Simulation summary

- Ga<sub>2</sub>BaO<sub>4</sub> (I4<sub>1</sub>/a): hybrid DFT (HSE06) ΔE<sub>f</sub> -1.97 eV/atom
- PbCd<sub>4</sub>S<sub>3</sub>Se<sub>2</sub> (Imm2): DFT (r2SCAN) ΔE<sub>f</sub> -0.71 eV/atom
- NiZr<sub>3</sub>O (Cmcm): DFT (LDA) (remark: doubtful: it includes the strain energy of another functional's geometry) ΔE<sub>f</sub> -1.47 eV/atom
- In<sub>4</sub>Cu<sub>3</sub>Ti (P4/mmm): MS-PBEl ΔE<sub>f</sub> 0.02 eV/atom
- SrBa<sub>3</sub>Te<sub>2</sub>Br<sub>4</sub> (Pm): rVV10 ΔE<sub>f</sub> -2.17 eV/atom
- ZnNbHf<sub>2</sub> (P4/mmm): MS-B86bl ΔE<sub>f</sub> -0.09 eV/atom
- Pt<sub>3</sub>SiGe<sub>4</sub> (R3m): DFT (r2SCAN) ΔE<sub>f</sub> -0.06 eV/atom
- Al<sub>3</sub>Ga<sub>3</sub>P<sub>2</sub>Sb<sub>4</sub> (P3m1): MACE-MPA-0 (machine-learned potential) ΔE<sub>f</sub> -0.20 eV/atom
- Mg2Ni3As (R-3m): SevenNet-0 (machine-learned potential) ΔE<sub>f</sub> -0.40 eV/atom
- NaKAsH (P3m1): DFT (LDA) (remark: doubtful: it includes the strain energy of another functional's geometry) ΔE<sub>f</sub> -0.37 eV/atom
- PtRbCsH<sub>2</sub> (R3m): WC ΔE<sub>f</sub> -0.40 eV/atom
- D03 AlCu<sub>3</sub>: hybrid DFT (HSE06) (remark: doubtful: it includes the strain energy of another functional's geometry) ΔE<sub>f</sub> -0.18 eV/atom; vs observed: AlCu3 (phase not stated): formation enthalpy = -16.8 kcal/mol (298 K)
- Al<sub>4</sub>WTi<sub>3</sub> (C2): DFT (LDA) (remark: doubtful: it includes the strain energy of another functional's geometry) ΔE<sub>f</sub> -0.25 eV/atom
- CuAuAg<sub>2</sub> (P4/mmm): DFT (r2SCAN) ΔE<sub>f</sub> 0.03 eV/atom
- Ge<sub>3</sub>C (P-6m2): WC (remark: doubtful: it includes the strain energy of another functional's geometry) ΔE<sub>f</sub> 0.59 eV/atom
- InZn<sub>2</sub>SrSi (I4mm): DFT (LDA) (remark: doubtful: it includes the strain energy of another functional's geometry) ΔE<sub>f</sub> -0.28 eV/atom
- Bi<sub>2</sub>SnIn<sub>2</sub> (C2/m): DFT (LDA) (remark: doubtful: it includes the strain energy of another functional's geometry) ΔE<sub>f</sub> 0.02 eV/atom
- In<sub>6</sub>PBi<sub>4</sub>Sb (P3m1): DFT (r2SCAN) ΔE<sub>f</sub> -0.09 eV/atom
- Au<sub>3</sub>Mn<sub>2</sub>Mg (P4/mmm): DFT (LDA) (remark: not the ground state; doubtful: it includes the strain energy of another functional's geometry) ΔE<sub>f</sub> 0.03 eV/atom
- PbMgSeS (I4<sub>1</sub>md): hybrid DFT (HSE06) ΔE<sub>f</sub> -0.94 eV/atom
- barium nickelate (P6<sub>3</sub>mc): DFT (LDA) (remark: doubtful) ΔE<sub>f</sub> -2.13 eV/atom
- MnIrV (P6<sub>3</sub>/mmc): DFT (LDA) (remark: doubtful: it includes the strain energy of another functional's geometry) ΔE<sub>f</sub> -0.26 eV/atom
- Zn2GeSiSb3As (P1): MACE-MPA-0 (machine-learned potential) ΔE<sub>f</sub> -0.02 eV/atom
- InMo<sub>4</sub>B<sub>2</sub>P (P-6m2): hybrid DFT (HSE06) ΔE<sub>f</sub> -0.34 eV/atom
- SrCaMnSeO6 (I-4): DFT-PBEsol (remark: not the ground state) ΔE<sub>f</sub> -1.98 eV/atom
- Ni2GeSb (P-6m2): DFT (LDA) ΔE<sub>f</sub> -0.22 eV/atom
- Ti2AgCu (P4mm): hybrid DFT (HSE06) (remark: doubtful: it includes the strain energy of another functional's geometry) ΔE<sub>f</sub> -0.05 eV/atom
- H<sub>2</sub>Ba<sub>2</sub>SOI<sub>2</sub> (Cm): rVV10 ΔE<sub>f</sub> -1.76 eV/atom
- calcium fluorosilicate (R-3): PET-MAD-S 1.6 (machine-learned potential) ΔE<sub>f</sub> -3.78 eV/atom; vs observed: CaSiF6 (tetragonal): formation enthalpy = -2824 kJ/mol (298.15 K)
- GaInAt<sub>6</sub> (C2): r²SCAN+D4 (remark: doubtful: it includes the strain energy of another functional's geometry) ΔE<sub>f</sub> -0.64 eV/atom
- Mg<sub>5</sub>Au (P-62m): PET-OMat-S (machine-learned potential) ΔE<sub>f</sub> -0.22 eV/atom
- CuNiBa<sub>2</sub>As<sub>2</sub> (P-6m2): PET-OMat-S (machine-learned potential) ΔE<sub>f</sub> -0.71 eV/atom